compound; symmetry; case; theory; remark; result
acid attack by aqueous H3O⁺ on the silicon nitride model cluster SiF3-N(SiH3)2 with hydrolysis of its Si–N bond; -; no further explicit waters, etchant at 1 mol/L, associative path; PBE0-D3(BJ)/SMD//B3LYP-D4; "this method missed its lab check; the change with temperature is unreliable; with so few waters the barrier may be far off; ωB97M-V's Si-N barriers are far below those from measured etch rates"; "lg(k/s⁻¹) per bond from Eyring theory at 80 °C and c(etchant) = 1 mol/L -2.3; lg(k/s⁻¹) per bond from Eyring theory at 160 °C and c(etchant) = 1 mol/L -0.6"
clean (0001) surface of hexagonal La2O3; -; "Cl atom (in Cl4Si2; bonded to Si, and to La of the surface; one of 2 alike) of reacted Si2Cl6 (split into Cl4Si2 (on La and O) and 2 × Cl (on La)), coverage 0.83 per nm²"; r2SCAN+rVV10; other products may be lower; "bonded Cl–Si distance 2.09 Å; length of the Cl-La bond to the substrate 3.18 Å; vertical distance above the highest heavy atom of the adsorbate-free surface 2.7 Å"
MoP; P-6m2, no. 187; N(i) migration, in the fastest direction, within the (001) plane, under 1 bar of N2, as if the solution stayed dilute and no compound formed; r2SCAN + harmonic transition-state theory; not checked against measurements; "base-10 logarithm of the permeability in atoms per meter per second at 100 °C -46.3; base-10 logarithm of the permeability in atoms per meter per second at 400 °C -17.6; base-10 logarithm of the permeability in atoms per meter per second at 800 °C -4.3"
amorphous indium gallium oxide with an atomic In:Ga ratio of 3:1; -; "In atom (bonded to 5 O; 3.21 Å from the defect) at interstitial H (charge -1; as H on metal; nearest metals In at 1.8 Å, In at 1.9 Å, In at 2.9 Å, In at 3.2 Å and In at 3.3 Å)"; DFT (r2SCAN); "such values missed their lab check, which had only other elements; a learned potential made the glass; usually not the lowest form at this charge"; "¹¹⁵In quadrupolar coupling constant C_Q 256 MHz; asymmetry parameter of the nuclear quadrupole interaction 0.69"
clean (001)-oriented monoclinic HfO2 surface; -; "F atom (bonded to 2 Hf of the surface; F-surface Hf 2.08 to 2.16 Å) of reacted hexafluorobutadiene (split into C4F4 (on Hf and O) and 2 × F (on Hf)), coverage 0.95 per nm²"; HSE06 ΔSCF on r2SCAN+rVV10 geometries; "not checked against measurements; the surface is metastable, as it has a lower form; other products may be lower"; F 1s core-electron binding-energy shift relative to molecular C4F6 in the gas phase, F bound to C at 1.31 Å -4.65 eV
diamond-cubic Ge; -; bismuth-bismuth pair (BiGe–BiGe), at the measured lattice, charge 0, atom: Bi with 6 Ge at 2.66 to 3.21 Å and 1 Bi at 3.30 Å, part of the defect; PBEsol ΔSCF on r2SCAN geometries; "such values missed their lab check, which had only other elements; one k-point can split like atoms by about 0.3 eV; the frozen core may make Bi's shifts too large"; Bi 4f binding energy minus that of bismuth substituting for germanium in charge state +1 -0.71 eV
amorphous indium gallium oxide with an atomic In:Ga ratio of 1:1; -; "O atom (bonded to 2 In and 1 Ga; 2.52 Å from the defect) at an O vacancy holding one H (charge -1; as H on metal; the missing O was bonded to 3 In and 1 Ga; nearest metals Ga at 1.9 Å, In at 2.4 Å, In at 2.6 Å, In at 2.7 Å and In at 3.1 Å)"; LAK on r2SCAN geometries; "such values missed their lab check; a learned potential made the glass; it may ionize in a larger cell; metals trap two of the electrons, and in HSE06 such forms are almost never as stable as charge +1; includes a lasting rearrangement of the glass"; C_Q(¹⁷O) 3.95 MHz
pseudomorphic Si0.5Ge0.5 layer on the Si(001) substrate; -; "Ge atom (bonded to 2 Si at 2.40 to 2.41 Å and 2 Ge at 2.43 to 2.44 Å; 3.9 Å from the defect's centre; 4.9 Å into the Si0.5Ge0.5 from the interface) at a Si vacancy (charge -1; spin moment 1 μB; 2.1 Å into the Si0.5Ge0.5 from the interface) in a stack"; HSE06 ΔSCF; "atoms' shifts narrowly missed their lab check; one small model of the interface; the mean of any spin-split line"; Ge 2p CLS vs. the same atom with the defect absent -0.32 eV
amorphous InGaZnO4 slab bearing 6.9 OH per square nanometer of surface; -; "band of the bend of OH bonded to Ga (mixed with the bend of OH bonded to two Zn; the higher in wavenumber of 2 such; one mode per cell) at the reacting site before the step O-H* + O-AlMe2* → (O)2AlMe* + CH4 (earlier: AlMe3 monomer binds at O-H and loses Me as CH4), 1.2 nm² cell"; DFT (PBEsol); "such values missed their lab check in r2SCAN+rVV10; one small patch, and a learned potential made the glass"; wave number (harmonic) 972 cm⁻¹
C_O near the a-SiO2/a-InGaZnO4 interface; -; 2.5 Å into the amorphous InGaZnO4 from interface 2; hybrid DFT (HSE06); "one site in one model; shallow levels aren't counted; includes a wider rearrangement of the stack"; "stable charge state at the VBM of amorphous InGaZnO4 6 e; equilibrium defect charge in the n-type limit, EF = EC of amorphous InGaZnO4 4 e"
diamond cubic Si; Fd-3m, no. 227; boron-sulfur pair (BSi–SSi), net spin 0 μB at charge +1 and 1 μB at charge 0; HISS; -; "mass-weighted lattice relaxation ΔQ between the +1 and 0 charge states 0.79 amu^½ Å; maximum ionic displacement between the +1 and 0 charge states 0.07 Å"
the aqueous cleavage of the Al-N bond of Al(OH)F(H2O)-NHAl(OH)2(H2O) (a cluster model of AlN) by HF2⁻; -; 3 further explicit waters, etchant at 1 mol/L, a path on which the metal first binds the new group; ωB97M-V/SMD//B3LYP-D4; "this method missed its lab check; the change with temperature is unreliable; rough, as its top isn't a saddle; the metal has fewer neighbors than in many solids, so may react far more easily than its film; the metal may hold too few waters; ωB97M-V's barriers on metals are below measured ones; forms with a further bridge, which can be much lower, were left out"; "ΔG‡ at 80 °C (maximum rise in G from the reactants or any prior minimum) 43.7 kJ mol⁻¹; lg(k/s⁻¹) per bond from Eyring theory at 80 °C and c(etchant) = 1 mol/L 6.4"
Si2CN4; Aea2, no. 41; boron atom occupying a silicon lattice site (BSi); DFT (r2SCAN); -; displacement of B from the lattice site in charge state 0 0.70 Å
near-interface C_O plus F in an a-Al2O3/a-InGaZnO4 stack; -; 1.2 Å into the amorphous InGaZnO4 from interface 1; hybrid DFT (HSE06); "one site in one model; includes a wider rearrangement of the stack; the defect moves or rebonds away from this site; its depth differs with its charge; not checked against measurements"; F binding energy at fixed charge state q = +1 (free-atom reference, positive = bound) 4.02 eV
aqueous conversion of [Al(C10H13N2O8)(H2O)] (octahedral, singlet, ligand bound by 2 amine N and 3 carboxyl O, protonated at carboxyl O) to [Al(C10H13N2O8)] (octahedral, singlet, ligand bound by 2 amine N and 4 carboxyl O, protonated at carboxyl O); -; "balanced by liquid water; ligand, in any protonation state: ethylenediaminetetraacetate"; PBE0-D3(BJ)/SMD//B3LYP-D4 with no outer waters; not checked against measurements; standard ΔG at 25 °C 3.7 kJ mol⁻¹
reaction Al(CH3CH(CH2)CH3)(iPr-amd)* → Al(CH3CH(CH2)CH3)* + iPr-amd* on Al/Cu-terminated θ-CuAl2(101); -; iPr-amd: N,N'-diisopropylacetamidinate; RPBE//rev-vdW-DF2; the barrier may be too low, as DFT didn't follow the whole path; activation energy (Ea) relative to the adsorbed reactant state 1.08 eV
a-InGaZnO (In:Ga:Zn = 10:1:1); -; O atom (bonded to 3 In at 2.07 to 2.15 Å), defect-free, quenched sample 5; HSE06 on r2SCAN geometries; "such values missed their lab check; a learned potential made the glass"; C_Q(¹⁷O) 5.35 MHz
wurtzite AlN; -; beryllium-hydrogen pair (Be(Al)–H(i)), charge -1, spin 1/2, about Cs symmetry, nucleus: Al with 4 N at 1.87 to 1.91 Å, 3.86 Å from the atom with the most spin, mean of 2 alike; hybrid DFT (HSE06); this charge is never the stable one; "aluminum-27 nuclear quadrupole coupling eQV_zz/h -3.34 MHz; nuclear quadrupole coupling asymmetry η 0.60; atomic spin population (Voronoi partitioning) 0.016 electrons; s-orbital spin population in the atom's PAW sphere 0.005 electrons; net p-electron spin within the atom's projector augmented-wave sphere 0.008 electrons; d contribution to the site's PAW-sphere spin magnetisation 0.002 electrons"
the reaction Ni(CH2CHCH2)(Cp)* → Ni(cyclo[CCHCHCHCH])(CH2CHCH2)* + H* on Ni-terminated δ-Ni2Si(100) (axes b < a < c) precovered with 13.4 Si per nm²; -; 1.05 nm² cell; RPBE//rev-vdW-DF2; "the surface itself rearranges; DFT didn't follow the whole path; it binds differently on the clean surface"; change in apparent activation energy relative to the clean surface, both measured from the gas phase 0.01 eV
2H-WSe2:Cl (P63/mmc, [Cl] = 3.2×10²⁰ cm⁻³, 1% of Se sites); -; bulk layered crystal, periodic array of neutral dopants, at the undoped r2SCAN+rVV10 lattice, no spin-orbit coupling; LAK on r2SCAN+rVV10 geometries; the same calculation in HSE06 missed its lab check; "m_opt,∥c (undoped host, RBA, matched electron concentration) 0.508 m_e; free-carrier optical mass for light polarized perpendicular to c (rigid-band host, equal electron concentration) 0.561 m_e"
EtCp adsorbed on Si-terminated NiSi2(111) precovered with 13.0 Si per nm²; -; 1.15 nm² cell; rev-vdW-DF2; -; "q_ads (Bader) -1.71 e; adsorption-induced work function change -0.63 eV; top harmonic vibrational frequency of the adsorbed species 3068 cm⁻¹"
hydroxylated α-phase Al2O3(0001) at 15.3 bridging OH per nm²; -; reaction O-H* + Sn(OMe)4 → O-Sn(OMe)3* + MeOH (first ligand exchange), 1.37 nm² cell; RPBE//r2SCAN+rVV10; r2SCAN+rVV10 missed its lab check on barriers; "activation energy from the adsorbed state 0.33 eV; transition-state energy relative to the separated reactants 0.30 eV; transition-state energy relative to the adsorbed products 0.21 eV"
ZnF2(110) surface; -; reaction Zn(dmae)* + F* + Hdmae(g) → Zn(dmae)2* + HF(g) (dmae = 2-dimethylaminoethoxide) at a top Zn atom (originally bonded to 5 F), 1.65 nm² cell; rev-vdW-DF2//r2SCAN+rVV10; "not checked against measurements; a state may be metastable"; ligand uptake energy (negative = exothermic) -0.51 eV
a free-standing (0001) film of 7 cation layers cut from wurtzite (P63mc) AlN; -; 2×2 cell, with 3 × (OH⁻ added on the positive face and H⁺ added on the negative face), doped with 1 La for Al per 33 Å² cell, dopants in the middle layers; r2SCAN+rVV10; "not checked against measurements; sensitive to the arrangement of H; its sign can depend on which middle layer the dopants took"; doping-induced change in the vacuum level difference (positive polar surface minus negative polar surface) -0.24 eV
C-substituted AlAs (F-43m, Al-site dopant fraction 6.25%, dopant concentration 1.4×10²¹ cm⁻³); -; periodic array of neutral dopants, at the undoped r2SCAN lattice, no spin-orbit coupling; TASK on r2SCAN geometries; not checked against measurements; "mean energy of the majority-spin C p level in the conduction band (above the valence band edge) 3.02 eV; bottom of the majority-spin C p level in the conduction band (above the valence band edge) 2.70 eV; top of the majority-spin C p level in the conduction band (above the valence band edge) 3.23 eV; filling of the majority-spin C p level in the conduction band 0.0 %; share on C of the majority-spin C p level in the conduction band 29 %"
sinoite (Si2N2O); -; boron-boron pair (BSi–BSi), in its lowest form at each charge; DD-r2SCAN; "the pair may not be bound; not checked against measurements"; "transition level ε(−2/−1) measured from the VBM 3.54 eV; pressure coefficient of the (-1/-2) charge transition level with respect to the valence band edge 20 meV/GPa; pressure derivative of the (-1/-2) level depth below the conduction-band minimum 44 meV/GPa"
bulkward diffusion of N at C54-phase TiSi2(131) (Si/Ti termination); -; axes a < b < c, the most weakly bound atom of an adsorbed layer of 9.5 N atoms/nm² (7 per cell), with the others left on the surface, from its most stable site up to 2.15 Å deep to that 2.15 to 4.3 Å deep; r2SCAN+rVV10 on rescaled rev-vdW-DF2 geometries; "not checked against measurements; the layer reconstructs the surface, and other reconstructions may be lower"; zero-point-exclusive overall barrier height 2.17 eV
a 2-atom Pt cluster on bare NiAl(110); -; lowest form found, unreacted with the surface; r2SCAN+rVV10; this method missed its lab check; "per-atom dissociation energy of the supported cluster into isolated adatoms 0.08 eV; reaction energy for cluster(N) → cluster(N−1) + isolated adatom, all adsorbed 0.17 eV; formation energy per metal atom (reference: bulk metal) 0.33 eV; Eb = (E_slab + n E_atom − E_cluster/slab)/n 5.78 eV"
hydroxylated (101) surface of α-cristobalite SiO2, 4.9 OH nm⁻², all single silanols; -; "reaction O-Mn(C5H5)* + N2H4 → O-Mn(NHNH2)* + CpH (co-reactant's ligand exchange; following O-H* + MnCp2 → O-Mn(C5H5)* + CpH; the grafted Mn is bonded to one O and one OH of the surface), 1.63 nm² cell"; r2SCAN+rVV10; "other bonds change too; the reference surface isn't in its lowest form"; ZPE(separated products) − ZPE(separated reactants) 0.06 eV
substitutional C on the Si site near the SiO2/4H-SiC(11-20) interface; -; 2.0 Å into the amorphous SiO2 from interface 2, at a site bonded to 1 C + 3 O, Fermi level at the VBM of 4H-SiC, against graphite and Si; HISS; "one site in one model; not converged with the cell's size; not checked against measurements"; defect formation energy in charge state -2 14.06 eV
Y,Cl-codoped polar orthorhombic Hf0.5Zr0.5O2 (Pca2₁) with Y on 6.25% of cation sites and Cl on 3.12% of anion sites; -; stress-free, one quasi-random Hf15Zr15Y2O62Cl2 cell; DFT (r2SCAN); not checked against measurements; "arithmetic mean of the Voigt and Reuss bulk moduli 192 GPa; polycrystalline shear modulus in the Hill approximation 103 GPa"
zinc-blende CdTe; F-43m; Ge on Te's site; DD-RSH-CAM; -; "nearest-neighbour Ge–Cd distance, charge state -1 2.56 Å; displacement of Ge from the lattice site in charge state -1 0.14 Å; nearest-neighbour Ge–Cd distance, charge state -2 2.53 Å; displacement of Ge from the lattice site in charge state -2 0.06 Å"